DFT results

[r²SCAN] Ni3Sn-type Ti3In(10-11) surface, TiIn-terminated, with 2 Ti beneath: surface energy = 2.02 J/m²
[r²SCAN] SrSn4 intermetallic in No. 63, (0 1 0) surface plane, terminated by 2 Sn, with Sr beneath: surface energy = 0.40 J/m²